DFT results

Calculations on rhombohedral Sr₂FeTiO₆ (R3̄m, #166) with r²SCAN+U (remark: the crystal is unstable) yield an O₂ release energy of 0.39 eV per molecule.